PBEsol gives the band of the Hf-Cl stretch of Cl bonded to Hf (one mode per cell) at the reacting site after the step B-O-H* + HfCl4 → B-O-HfCl3* + HCl (earlier: BCl3 binds at O-H and loses Cl as HCl, then H2O replaces the grafted group's Cl with OH, releasing HCl (twice)) on hydroxylated α-cristobalite SiO2(101) (single silanols, 4.9 OH/nm²) (A_cell = 1.6 nm²) (remark: not checked against measurements; the product may have lower forms; less sure, as it couples to atoms that were held) an integrated IR absorption intensity per cell, polarised along the surface normal of 1.6 km/mol.

HSE06 gives a Be substitutional in diamond cubic silicon (charge -1, spin 1/2, about Cs symmetry, nucleus: Si with 4 Si at 2.36 to 2.38 Å, 5.78 Å from the atom with the most spin, mean of 2 alike) (remark: probably depends on the cell's size) a Voronoi spin population of the atom of 0.034 electrons, a net s-electron spin within the atom's projector augmented-wave sphere of 0.002 electrons, an atomic p spin population ρ_p (PAW sphere) of 0.015 electrons and an integrated d spin density inside the atomic PAW sphere of 0.001 electrons.

harmonic transition-state theory on rev-vdW-DF2 gives the splitting of surface-bound HCOOH into surface-bound HCOO and one hydrogen adatom on ruthenium (0001) precovered with methylcyclopentadienyl at an areal density of 1.9 nm⁻² (lateral cell area: 1.59 nm²) (remark: this method missed its lab check on clean surfaces' barriers; any barrier to entering the layer is left out) a log10 of the reactive sticking coefficient at 300 °C, neglecting site blocking by the layer of 0.0.

PBEsol predicts that the band of the N-N stretch of NH2 bonded to Mo and N (mixed with the wag of NH2 bonded to Mo and N; one mode per cell) at the reacting site after the step N2H4 → NHNH2* + H* (N2H4 dissociates at a bond to H) on Mo(110)-(2×1)-O with O in threefold hollows at half-monolayer coverage (A_cell = 1.1 nm²) (remark: the product may have lower forms) has an avg. bond length (stretching bonds) of 1.419 Å.

HSE06 gives a Si vacancy near the interface of nitrided SiO2 on Si0.75Ge0.25(110) strained to Si (depth in Si0.75Ge0.25 = 8.5 Å relative to interface 1, first-shell neighbours 3×Ge, 1×Si) (remark: one site in one model) a total spin magnetic moment (q = +2) of 0.00 Bohr magnetons and a shortest Si-Ge distance across the vacancy in charge state +2 of 3.75 Å.

r2SCAN on HSE06 geometries gives a pair made of Nb incorporated on the Hf sublattice and Lu incorporated on the Hf sublattice in m-hafnium oxide (charge +1, spin 1/2, about C1 symmetry, nucleus: O with 1 Nb at 1.89 Å, 1 Hf at 2.21 Å and 1 Lu at 2.21 Å, 2.85 Å from the atom with the most spin) (remark: in a test radical the isotropic part was over 25% off the all-electron value) a ¹⁷O Fermi contact term of -6.79 MHz and a ¹⁷O dipolar hyperfine coupling T (A∥ = a_iso + 2T) of -5.58 MHz.

one-shot HSE06 on r2SCAN+rVV10 orbitals and geometries gives an unsupported (-111) nanosheet comprising 6 cationic layers of m-ZrO2 (P21/c) (with 2 H2O taken up on each face, doped with 1 Ti for Zr per 44 Å² cell, dopants in the outermost cation layer) (remark: not checked against measurements; sensitive to the arrangement of H; the k-mesh can miss a band edge) an ionisation potential of the dopant-side surface of 7.10 eV, an ionisation potential of the surface furthest from the dopants of 7.35 eV, an electron affinity E_ea of the film face nearer the dopant atoms of 1.79 eV, an electron affinity (EA) at the face farther from the dopants of 2.04 eV and a computed band gap (counting any surface states) of 5.3 eV.

HSE06 predicts that Be on Ga's site next to Ca on Ga's site in β-Ga2O3 (C2/m) (in its lowest form at each charge) (remark: the supercell may bias an open shell's anisotropy; not checked against measurements) has a minimum eigenvalue of the elastic dipole tensor P(q = -1), electron chemical potential at the VBM (positive for a defect that expands the host) of 3.0 eV, an intermediate principal value of the elastic dipole tensor (positive = expansive) for charge state -1, Fermi level at the VBM of 5.0 eV and a maximum eigenvalue of the elastic dipole tensor P_ij for q = -1 and E_F = E_VBM (positive = expansive) of 7.8 eV.

PBEsol gives H at the coincidence boundary between W (001) and TiN (001) (0.80 nm² of interface per solute atom, surface cell ratio 8:9, relative rotation 45°, residual TiN strain -0.2% / -0.2%) (remark: not checked against measurements; an idealized interface, with no sites tried inside the TiN) an E_seg,min (from a bulk W interstitial site, negative if bound) of -1.18 eV.

PBEsol ΔSCF on r2SCAN+rVV10 geometries predicts that a C atom (bonded to 3 H and Pt; one of 2 alike) of intact adsorbed Pt(MeCp)Me3 on adsorbate-free Rh(111) (surface coverage 1.01 nm⁻²) (remark: not checked against measurements; partly dissociated, with a bond stretched by over 18%) has a C 1s BE shift (adsorbate-free surface WF added, ref. C bonded to 3 H and Pt in MeCpPtMe3 gas) of -0.85 eV.

r2SCAN+rVV10 gives an isolated H atom on unsupported monolayer WSe2 (1H phase) with one upper-surface Se vacancy (remark: r2SCAN+rVV10 missed the one such barrier measured; the highest hop lies on one face, not in the crossing) a barrier to pass through the sheet from where it lands, from above of 2.43 eV, a permeation barrier from below, referenced to the landing site of 0.29 eV, a relative energy ΔE at the permeation TS (vs. free atom) of -0.18 eV and an energy of the penetration transition state referenced to ½ H2 of 2.15 eV.

HSE06 on r2SCAN geometries gives an O atom (bonded to 3 In; 3.19 Å from the defect) at interstitial H (charge -1; as H on metal; nearest metals In at 1.9 Å, In at 2.0 Å, In at 2.9 Å, In at 3.1 Å and In at 3.3 Å) in amorphous In-Zn mixed oxide with a molar In-to-Zn ratio of 5:1 (remark: such values missed their lab check; a learned potential made the glass; usually not the lowest form at this charge; includes a lasting rearrangement of the glass) a ¹⁷O quadrupolar coupling constant C_Q of 5.44 MHz.

optB86b-vdW on r2SCAN geometries gives Bi incorporated on the Cu sublattice in copper dialuminide (I4/mcm) (rich limits from the elemental reference phases or the onset of spontaneous vacancy formation, neglecting secondary compound phases) (remark: not checked against measurements) a Bi impurity formation energy in the Cu-rich limit, referenced to bulk Bi of 3.05 eV and a Bi impurity formation energy in the Al-rich limit, referenced to bulk Bi of 2.57 eV.

HSE06 + transition-state theory with a kT/h prefactor predicts that O-vacancy defect near the interface of an amorphous HfO2 film on amorphous SiO2 (5.6 Å into the amorphous HfO2 from interface 2, total charge +1, reaction: H in the O vacancy → the vacancy + H on a nearby anion) (remark: one path at one site in one model; not checked against measurements) has a log10(k_f/s⁻¹) with zero-point energy correction at 125 °C of -26.6 and a log10(k_f/s⁻¹) with zero-point energy correction at 400 °C of -10.2.

PBE0-D3(BJ)//ωB97X-D3(BJ) gives the ligand exchange Nb(N(CH3)2)5 + Al(CH3)3 → Nb(N(CH3)2)4(CH3) + Al(N(CH3)2)(CH3)2 in the gas phase (remark: not checked against measurements) an enthalpy change from reactants to products at 298 K of -10.1 kJ mol⁻¹.

ωB97M-V//r2SCAN+rVV10 predicts that the reaction OH* + tBuOH → OtBu* + H2O (surface group's replacement) on hydroxylated (110) face of rutile SnO2 with 4.7 terminal OH and 4.7 bridging OH per nm² (lateral cell area of 1.29 nm²) (remark: not checked against measurements; sensitive to the slab's thickness) has an energy change on going from the separated reactants to the separated products of 0.05 eV.